Computed values

- LiAu₃Ga₄S₈ in Pmc2₁: r2SCANh magnetization M 0.00 μ_B/atom
- Cs8Ta6O19 in I4/m: DD-r2SCANH with spin-orbit coupling bandgap difference (lowest direct − fundamental, DD-r2SCANH) 0.00 eV
- (113)-oriented Pd₅GaAs surface in P4/mmm: r2SCAN work function Φ 4.85 eV
- Ti₄Fe₅Sb₄ in P-43m, double counting: fixed, bands: r2scan, kelvin: 600: r2SCAN+DMFT at 600 K with a fixed double counting, paramagnetic, with an assumed rate for phonons (remark: with mostly assumed scattering) DMFT resistivity at 600 K 183 uOhm cm
- As₂Te₂Se in P2₁/c, temperature: 600, bands: hse06, carriers: electrons, doping: 19: AMSET without the carriers' screening of phonons (r2SCAN's bands fitted to HSE06's, with spin-orbit coupling) n-type Seebeck coefficient S (10¹⁹ cm⁻³, 600 K, AMSET) -344 uV/K, (S²σ)_max (n-type, T = 600 K, AMSET) 11.0 μW/(cm K²), n-type PF_max at 600 K (AMSET, best axis) 31.9 μW/(cm K²), n-type power factor anisotropy at 600 K (AMSET, best-axis peak over worst-axis value at the same doping) 17.7, peak dimensionless figure of merit for electron carriers at 600 K with an assumed phonon thermal conductivity κph 0.49
- Ba₆Sn₂NH in Fm-3m: r2SCAN calculated density 5.24 g/cm^3, signed distance to the hull of all other phases (positive above) -39 meV/atom, E_coh 3.36 eV/atom, DOS at the Fermi level 0.02 per eV per atom
- Sb5Te4 in P-3m1, (01-13) surface: r2SCAN+rVV10 work function Φ 4.28 eV
- HgZnGeTe4 in I-4: HSE06 theoretical minimum direct band gap 1.58 eV
- Pt₂ZrSe₄ in I4₁/a: a learned potential, on a structure that the potential relaxed and DFT didn't MLIP-relaxed volume (no DFT relaxation) 20.20 Å³/atom, MLFF formation energy E_form of the MLFF-optimised structure without DFT re-optimisation -0.792 eV/atom, ΔE_MLIP vs. competing phases (MLIP-relaxed, not DFT-relaxed) 74 meV/atom
- GdFeCoNi3 in Amm2, (120) surface: r2SCAN surface energy per unit area 1.95 J/m²
- MgCdSb2 in P21/c, temperature: 600, bands: hse06, carriers: electrons, doping: 19: r2SCAN's bands fitted to HSE06's (with spin-orbit coupling) SOC-included HSE06 gap of the input bands 0.87 eV
- Co₅Te₈ in P-3m1: r2SCAN theoretical band gap 0.00 eV
- NbP in I4₁md: r2SCAN mean absorption cross section per unit volume of a small sphere in water at wavelengths from 400 to 700 nm 10.5 μm² per μm³
- Ag3Zn5Al3 in P3m1, start: r²SCAN: G₀W₀@r2SCAN G0W0 electron lifetime at 2 eV 17.9 fs, electron λ_inel (2 eV, G₀W₀) 15.8 nm, G0W0 hole lifetime at 2 eV 11.3 fs, G0W0 hole inelastic mean free path at 2 eV 11.3 nm, electron λ_inel (5 eV, G₀W₀) 4.4 nm
- Ni₁₂O₁₃ in R-3: r2SCAN calculated density 6.61 g/cm^3, signed distance to the hull of all other phases (positive above) 44 meV/atom, E_coh 4.83 eV/atom, DOS at the Fermi level 0.62 per eV per atom
- HfTi3Nb2Mo2 in R3m: r2SCAN heat of formation -0.04 eV/atom
- Ag6Ge4Si6P12S in I-43m, (110) surface: r2SCAN (remark: may be polar) surface energy per unit area 0.85 J/m²
- Sr₃LaP₃ in R3c: r2SCAN clamped-ion permittivity ε∞ computed with the r2SCAN functional 8.58
- Ru₂ZnB₂ in Cmmm: r2SCAN bulk modulus B0 217 GPa
- LiAl₃Si₆ in Cmmm: r2SCAN modulus of elasticity in shear 50 GPa, Young's modulus E 126 GPa
- Ba₃Fe₃NbSi₂O₁₄ in P321: HSE06 (remark: without scattering by spins) lattice thermal conductivity along the a axis at 300 K from the Boltzmann transport equation with HSE06 1.81 W/m-K, phononic thermal conductivity κph parallel to the crystallographic b axis at 300 K from the BTE at the HSE06 level 1.81 W/m-K, lattice thermal conductivity along the c axis at 300 K (BTE, HSE06) 2.89 W/m-K, isotopically pure mean κL at 300 K (HSE06, BTE) 2.19 W/m-K, highest principal lattice thermal conductivity at 300 K from the Peierls–Boltzmann equation with the HSE06 hybrid functional 2.89 W/m-K
- NdScTe₆ in Pm: r2SCAN+rVV10 heat of formation -0.87 eV/atom
- TiSn₃O₅ in R3: r2SCAN+rVV10 magnetization M 0.00 μ_B/atom
- (110)-oriented MgSiN₂ surface in Pna2₁: r2SCAN surface energy per unit area 2.14 J/m²